RPBE//rev-vdW-DF2 run on reaction AlH(CH3)2* → AlH(CH3)* + CH3* on Al-terminated γ-TiAl(110) precovered with 7.3 Br per nm², 1.37 nm² surface supercell (remark: this method puts whole depositions too far uphill; the surface itself rearranges; the layer rearranges into a lower form than its reference; an adsorbed state may be short-lived; the layer has a lower arrangement that the search missed; may include a further rebuilding of the surface) finished: reaction energy (each species adsorbed separately) = -0.01 eV
optB88-vdW//rev-vdW-DF2 run on elementary step CH3C(O)2CHC(CH3)O* + * → CH3C(O)2CHC(CH2)O* + H* on Rh(100) (remark: not checked against measurements) finished: reaction energy (each species adsorbed separately) = -0.48 eV
optB88-vdW//rev-vdW-DF2 run on elimination of one N(CH3)2 ligand from surface-bound Al(N(CH3)2)2(ethylcyclopentadienyl), leaving Al(N(CH3)2)(ethylcyclopentadienyl)* and N(CH3)2* on the Al-terminated (10-11) face of Ni2Al3 (remark: this method puts whole depositions too far uphill; an adsorbate's ring lies on the surface, and has nearly left its metal) finished: reaction energy (each species adsorbed separately) = -0.21 eV
RPBE//r2SCAN+rVV10 run on Ta(110) clean surface, reaction OH* → O* + H* (ligand's decomposition on a metal; following H2O → OH* + H), surface cell area 1.23 nm² (remark: not checked against measurements) finished: reaction energy = -1.50 eV
r2SCAN+rVV10 run on amorphous Si3N4 with 4.3 NH2 and 4.3 NH per nm², etch step (*N)SiF3 + HF(g) + HF(g) → *NH + HF(g) + SiF4(g) (HF breaking the last Si-N back bond, with a second HF as the proton's relay; once the site has reacted with 2 HF; the site also has a dative bond to *NH2), at the Si that starts bonded to F at 1.61, F at 1.61, F at 1.63, N at 1.73 and N at 2.15 Å, whose 1.73 Å bond breaks, 1.16 nm² cell (remark: not checked against measurements; its edge-sharing tetrahedra may be unusually reactive; one patch of a glass that a learned potential made; one site of one small amorphous model; the surface is metastable, as it has a lower form) finished: reaction energy (from the separated reactants to the separated products) = -0.49 eV
RPBE//rev-vdW-DF2 run on reaction Ti(N(CH3)2)2Cl2* + SiCl3* → Ti(N(CH3)2)2Cl* + SiCl4* on Si/Ti-terminated C54-TiSi2(131) (axes a < b < c) (remark: this method puts whole depositions too far uphill) finished: reaction energy (each species adsorbed separately) = 0.92 eV
rev-vdW-DF2 run on the reaction AlH(CH3)2* → AlH(CH3)* + CH3* on Al-terminated RuAl(100) precovered with 2.5 acac per nm², 1.61 nm² cell, acac: acetylacetonate (remark: this method puts whole depositions too far uphill) finished: reaction energy (each species adsorbed separately) = -0.84 eV
r2SCAN+rVV10//rev-vdW-DF2 run on surface dissociation step SiHI* + * → SiH* + I* on Co/Si-terminated CoSi2(110) (remark: not checked against measurements) finished: reaction energy (each species adsorbed separately) = -0.94 eV
HSE06-D3(BJ)//r2SCAN+rVV10 with a ωB97M-V cluster correction run on Si(100)-(2×1):F with one F per dimer atom, etch step (*Si)2(*SiF)SiF + NF3(g) → (*Si)(*SiF)SiF2 + *Si(NF2) (NF3 breaking the Si-Si back bond), 1.18 nm² supercell (remark: not checked against measurements; other bonds change too) finished: reaction energy (from the separated reactants to the product) = -1.84 eV
RPBE//rev-vdW-DF2 run on the reaction Zr(cyclo[CCHCHCHCH])(CH3)2(Cp)* → Zr(CH3)2(Cp)* + cyclo[CCHCHCHCH]* on Al-terminated D023-ZrAl3(110) (remark: this method puts whole depositions too far uphill) finished: reaction energy (each species adsorbed separately) = 0.06 eV
r2SCAN+rVV10//rev-vdW-DF2 run on the reaction SiHCl3* → SiHCl2* + Cl* on Si-terminated PtSi(011) (axes b < a < c) precovered with 3.8 CH2CHCH2 per nm², 1.58 nm² cell (remark: not checked against measurements) finished: reaction energy (each species adsorbed separately) = -0.81 eV
rev-vdW-DF2 run on elementary step CCCHCO* + * → CCHCC* + O* on Ir(100) (remark: not checked against measurements) finished: reaction energy (each species adsorbed separately) = 0.25 eV
rev-vdW-DF2 run on surface step Al(CH3)3(ads) → Al(CH3)2(ads) + CH3(ads) on Al/Sc-terminated Al3Sc(111) with a preadsorbed I coverage of 5.2 nm⁻², 1.16 nm² surface supercell (remark: this method puts whole depositions too far uphill; the layer rearranges into a higher form than its reference, and a lower one may exist) finished: reaction energy (each species adsorbed separately) = -0.23 eV
PBE0-D3(BJ) on r2SCAN+rVV10 geometries run on GeSe in the amorphous state, reaction Ge-Ge + HCl → Ge-Cl + H-Ge of one molecule with one Ge-Ge bond, lowest identified by screening such bonds (remark: the same calculation in r2SCAN+rVV10 missed its lab check on reaction energies; a learned potential made the glass) finished: reaction energy (from the free gas and the empty glass, negative if favourable) = -0.41 eV
RPBE//rev-vdW-DF2 run on hydrogen transfer from adsorbed CH3CCHC to the Si-terminated HfSi(210) surface (b < c < a setting) to form adsorbed CH2CCHC (remark: not checked against measurements) finished: reaction energy (each species adsorbed separately) = 0.41 eV
r2SCAN+rVV10//rev-vdW-DF2 run on surface reaction SiH3Cl* → SiH2Cl* + H* on CsCl-type RuSi (110), Ru/Si-terminated, carrying 14.4 Si per nm² beforehand, 0.97 nm² surface supercell (remark: not checked against measurements; the surface itself rearranges) finished: reaction energy (each species adsorbed separately) = -0.33 eV